{"compound": "FeRh2Al8", "space_group": "Immm, No. 71", "system": "(0 0 1) surface, 10.7 Å film", "method": "r2SCAN+rVV10", "remark": "not the ground state; doubtful: it includes the strain energy of another functional's geometry", "surface energy [J/m²]": 2.01}
{"compound": "eta-uranyl oxide", "system": "(1 0 0) surface, 13.0 Å film", "method": "MACE-MPA-0 (machine-learned potential)", "surface energy [J/m²]": 0.65}
{"compound": "Na6OTe2", "space_group": "P-3m1, No. 164", "system": "(10-10) surface, 17.6 Å film", "method": "MACE-MPA-0 (machine-learned potential)", "surface energy [J/m²]": 0.36}
{"compound": "CoGa2", "space_group": "Cmcm, No. 63", "system": "(0 0 1) surface, 12.1 Å film", "method": "GGA-PBEsol", "surface energy [J/m²]": 1.61}
{"compound": "K4H3F", "space_group": "I4/mmm, No. 139", "system": "(1 0 0) surface, 8.2 Å film", "method": "HSE", "surface energy [J/m²]": 0.15}
{"compound": "Sc2Zr3C4", "space_group": "C2/m, No. 12", "system": "(1 1 0) surface, 12.5 Å film", "method": "vdW-DF2", "remark": "doubtful: it includes the strain energy of another functional's geometry", "surface energy [J/m²]": 2.59}
{"compound": "SrPtIn", "space_group": "P213, No. 198", "system": "(0 0 1) surface, 3.5 Å film", "method": "HSE", "remark": "doubtful: it includes the strain energy of another functional's geometry", "surface energy [J/m²]": 0.77}
{"compound": "CoIn8", "space_group": "P-62m", "system": "(10-10) surface, 20.2 Å film", "method": "HISS", "remark": "doubtful: it includes the strain energy of another functional's geometry", "surface energy [J/m²]": 0.53}
{"compound": "SrLa4Se5", "space_group": "I4/mmm, No. 139", "system": "(1 1 0) surface, 6.0 Å film", "method": "HSE", "remark": "doubtful: it includes the strain energy of another functional's geometry", "surface energy [J/m²]": 0.45}
{"compound": "Nb2Co3Sn", "space_group": "P63/mmc, No. 194", "system": "(10-10) surface, 12.9 Å film", "method": "MACE-MPA-0 (machine-learned potential)", "surface energy [J/m²]": 2.24}
{"compound": "cubic Ca2Sn", "space_group": "Fm-3m", "system": "(111) surface, 8.6 Å film", "method": "PET-OMAD-S (machine-learned potential)", "surface energy [J/m²]": 0.44}
{"compound": "CaScSb", "space_group": "I4/mmm, No. 139", "system": "(1 0 0) surface, 6.7 Å film", "method": "vdW-DF-cx", "remark": "doubtful: it includes the strain energy of another functional's geometry", "surface energy [J/m²]": 1.14}
{"compound": "ordered W0.5Mo0.5C", "space_group": "Imm2, No. 44", "system": "(1 0 0) surface, 5.8 Å film", "method": "r2SCAN+rVV10", "surface energy [J/m²]": 4.16}
{"compound": "FeCoSb4", "space_group": "P2/m, No. 10", "system": "(1 1 0) surface, 11.2 Å film", "method": "GGA-PBEsol", "surface energy [J/m²]": 1.01}
{"compound": "CaLa2Ni4Ga2", "space_group": "C2/m", "system": "(110) surface, 7.6 Å film", "method": "r²SCAN", "surface energy [J/m²]": 1.25}
{"compound": "NbCo", "space_group": "Pnma", "system": "(010) surface, 5.9 Å film", "method": "GGA-PBEsol", "surface energy [J/m²]": 2.78}
{"compound": "Nb5Al3", "space_group": "I4/mcm, No. 140", "system": "(1 0 1) surface, 9.1 Å film", "method": "HSE", "remark": "doubtful: it includes the strain energy of another functional's geometry", "surface energy [J/m²]": 2.33}
{"compound": "NbRhCoGa", "space_group": "F-43m, No. 216", "system": "(1 1 0) surface, 6.4 Å film", "method": "BEEF-vdW", "remark": "doubtful: it includes the strain energy of another functional's geometry", "surface energy [J/m²]": 1.75}
{"compound": "AgCu2AuSn2", "space_group": "Cmcm, No. 63", "system": "(0 1 0) surface, 12.6 Å film", "method": "GGA-PBEsol", "surface energy [J/m²]": 0.72}
{"compound": "Pd3Sb2", "space_group": "Ibam, No. 72", "system": "(0 1 0) surface, 10.9 Å film", "method": "MACE-MPA-0 (machine-learned potential)", "surface energy [J/m²]": 0.43}
{"compound": "ordered Cd0.5Zn0.5O", "space_group": "Cmc21, No. 36", "system": "(0 1 0) surface, 12.6 Å film", "method": "GGA-PBEsol", "surface energy [J/m²]": 1.11}
{"compound": "ordered Ta0.5Nb0.5NiAl2", "space_group": "Cm, No. 8", "system": "(0 1 0) surface, 5.6 Å film", "method": "r2SCAN+rVV10", "surface energy [J/m²]": 2.20}
{"compound": "Cs2NaScH6", "space_group": "Fm-3m", "system": "(110) surface, 12.5 Å film", "method": "GGA-PBEsol", "surface energy [J/m²]": 0.32}
{"compound": "ordered Mg0.4Zn0.6Se0.8Te0.2", "space_group": "R3m, No. 160", "system": "(11-20) surface, 6.2 Å film", "method": "HSEsol+SOC", "remark": "doubtful: it includes the strain energy of another functional's geometry", "surface energy [J/m²]": 0.41}
{"compound": "ordered Cd0.2Hg0.2Zn0.6Te", "space_group": "R3m, No. 160", "system": "(11-20) surface, 4.4 Å film", "method": "PET-OMat-S (machine-learned potential)", "surface energy [J/m²]": 0.14}
{"compound": "ThAsS", "space_group": "P4/nmm", "system": "(100) surface, 7.9 Å film", "method": "r²SCAN", "surface energy [J/m²]": 0.88}
{"compound": "Ag3Sn", "space_group": "Imm2", "system": "(100) surface, 7.8 Å film", "method": "HSE", "remark": "doubtful: it includes the strain energy of another functional's geometry", "surface energy [J/m²]": 0.68}
{"compound": "SrGeV2O8", "space_group": "C2/m, No. 12", "system": "(1 1 0) surface, 9.2 Å film", "method": "GGA-PBEsol", "surface energy [J/m²]": 0.79}
{"compound": "SrYAgSe3", "space_group": "P21/m", "system": "(100) surface, 8.0 Å film", "method": "HSE", "remark": "doubtful: it includes the strain energy of another functional's geometry", "surface energy [J/m²]": 0.73}
{"compound": "Zr2TiNbN4", "space_group": "P4mm", "system": "(110) surface, 4.4 Å film", "method": "vdW-DF3-opt2", "remark": "doubtful: it includes the strain energy of another functional's geometry", "surface energy [J/m²]": 1.63}
{"compound": "K2HOBr", "space_group": "P21/m, No. 11", "system": "(1 0 0) surface, 12.6 Å film", "method": "SG4", "surface energy [J/m²]": 0.16}
{"compound": "TaW4Mo5", "space_group": "P4/mmm", "system": "(101) surface, 12.4 Å film", "method": "PET-MAD-S 1.6 (machine-learned potential)", "surface energy [J/m²]": 3.62}